compound & space group & system & method & remark & formation enthalpy [eV] \\
\hline
Nb5W2 & I4/mmm & neutral W vacancy, 35-atom cell, W-rich & DFT-PBEsol & - & 3.86 \\
monoclinic Sn2Ag4Au3 & C2/m, No. 12 & neutral Au-site vacancy (V_Au) (next to 6 Ag, 3 Au and 3 Sn), 36-atom cell, from the pure elements & DFT-r2SCAN & - & 0.40 \\
monoclinic In2Ti5 & C2/m, No. 12 & neutral Ti-site vacancy (V_Ti) (site 2 of 3), 28-atom cell, Ti-rich & DFT-r2SCAN & - & 2.10 \\
Ti4AlAsN2 & P-6m2 & neutral N vacancy, 32-atom cell, from the pure elements & DFT-PBEsol & - & 4.73 \\
monoclinic AlIn5As3Sb3 & Pm, No. 6 & neutral In-site vacancy (V_In) (site 1 of 5), 24-atom cell, from the pure elements & DFT-HSE06 & doubtful: it includes the strain energy of another functional's geometry & 3.47 \\
La2Pd4P3 & C2 & neutral Pd vacancy (4-fold site), 36-atom cell, from the pure elements & DFT-PBEsol & - & 1.77 \\
orthorhombic ordered In0.6Al0.4N & Imm2, No. 44 & neutral Al-site vacancy (V_Al), 30-atom cell, from the pure elements & PET-OMat-S (machine-learned potential) & - & 8.61 \\
tetragonal Ga4Pt3IrLa2 & P-4m2, No. 115 & neutral Ga self-interstitial (Ga_i), 30-atom cell, from the pure elements & r2SCAN+rVV10 & - & 1.67 \\
monoclinic Ba2SiSSe3 & P2_1/m, No. 11 & neutral Se-site vacancy (V_Se) (site 2 of 2), 28-atom cell, from the pure elements & r2SCAN+SOC & - & 2.63 \\
monoclinic NiMnY2O6 & C2/m, No. 12 & neutral interstitial H atom (H_i), 40-atom cell, from the pure elements & DFT-r2SCAN & - & 3.24 \\
orthorhombic Mo2W5Ta & Pbam, No. 55 & neutral W-site vacancy (V_W) (site 1 of 3), 32-atom cell, from the pure elements & optB88-vdW & doubtful: it includes the strain energy of another functional's geometry & 3.60 \\
trigonal Al3In3N2As4 & P3m1, No. 156 & neutral In-site vacancy (V_In) (next to 4 As), 36-atom cell, from the pure elements & DFT-r2SCAN & - & 2.05 \\
cubic CoRhV6 & Pm-3, No. 200 & neutral Co-site vacancy (v_Co), 32-atom cell, from the pure elements & MACE-MPA-0 (machine-learned potential) & - & 3.07 \\
monoclinic Cd2MgSeTe2 & Cm, No. 8 & neutral Te-site vacancy (V_Te) (site 2 of 4), 36-atom cell, from the pure elements & r2SCAN+D4 & - & 3.10 \\
Nb4Ir3Rh & Pmmm & neutral Ir vacancy (next to 4 Ir and 8 Nb), 32-atom cell, from the pure elements & DFT-HSE06 & doubtful: it includes the strain energy of another functional's geometry & 3.65 \\
wurtzite cadmium telluride & - & neutral interstitial Cu atom (Cu_i), 36-atom cell, Te-rich & DFT-r2SCAN & doubtful & 2.01 \\
trigonal Bi2Pb2S3Po2 & P-3m1, No. 164 & neutral Po self-interstitial (Po_i), 36-atom cell, from the pure elements & BEEF-vdW & doubtful: it includes the strain energy of another functional's geometry & 1.74 \\
Ag3VSe4 & P-43m & neutral V-on-Ag antisite, 32-atom cell, from the pure elements & PET-OMat-S (machine-learned potential) & - & -0.80 \\
rhombohedral ordered Cs1.5Na1.5As & R-3m, No. 166 & neutral Na-site vacancy (V_Na), 32-atom cell, from the pure elements & DFT-HSE06 & doubtful: it includes the strain energy of another functional's geometry & 1.16 \\
hexagonal GeSi5 & P6_3mc, No. 186 & neutral Si-on-Ge antisite defect (Si_Ge), 48-atom cell, Ge-rich & DFT-PBEsol & - & -0.11 \\
hexagonal PtV3Zr2 & P6_3/mmc, No. 194 & neutral Pt-on-Zr antisite defect (Pt_Zr), 36-atom cell, from the pure elements & DFT-HSE06 & doubtful: it includes the strain energy of another functional's geometry & -0.01 \\
MgSc6HfN8 & C2/m & neutral Li interstitial, 48-atom cell, from the pure elements & r2SCAN+SOC & doubtful: it includes the strain energy of another functional's geometry & 2.27 \\
triclinic Sb2SnSe5 & P1, No. 1 & neutral Se-site vacancy (V_Se) (site 1 of 5), 32-atom cell, from the pure elements & vdW-DF2 & doubtful: it includes the strain energy of another functional's geometry & 0.55 \\
trigonal Sr3SeTe2 & P-3m1, No. 164 & neutral Se self-interstitial (Se_i), 24-atom cell, from the pure elements & DFT-r2SCAN & - & 1.24 \\
VRu2Ga & Fm-3m & neutral V-on-Ga antisite, 32-atom cell, from the pure elements & PET-MAD-S 1.6 (machine-learned potential) & - & 0.85 \\
SrNiGe2 & R-3m & neutral Ge vacancy, 32-atom cell, from the pure elements & DFT-r2SCAN & - & 1.48 \\
Au3Ag & P63/mmc & neutral Au vacancy, 24-atom cell, Ag-rich & DFT-r2SCAN & - & 0.71 \\
trigonal ordered Sn0.25Ge0.75 & P3m1, No. 156 & neutral Sn-on-Ge antisite defect (Sn_Ge) (site 2 of 6), 32-atom cell, Sn-rich & DFT-r2SCAN & - & 0.23 \\
tetragonal CuNiZr4 & I422, No. 97 & neutral Ni-site vacancy (V_Ni), 24-atom cell, from the pure elements & DFT-r2SCAN & - & 1.81 \\
tetragonal GdSF (gadolinium fluorosulfide) & P4/nmm, No. 129 & neutral S-site vacancy (V_S), 24-atom cell, from the pure elements & DFT-HSE06 & doubtful: it includes the strain energy of another functional's geometry & 4.50 \\
rhombohedral ZnCuRh2Sc4 & R-3m, No. 166 & neutral Sc-site vacancy (V_Sc) (8-fold site), 32-atom cell, from the pure elements & BEEF-vdW & doubtful: it includes the strain energy of another functional's geometry & 2.12 \\
orthorhombic AuLaOS & Cmme, No. 67 & neutral Au self-interstitial (Au_i), 32-atom cell, from the pure elements & DFT-HSE06 & doubtful: it includes the strain energy of another functional's geometry & 3.44 \\